First-principles data

Calculations on Ga2TeSe (P63mc) with LDA (remark: doubtful) yield a mean electron mass of 0.08 m_e.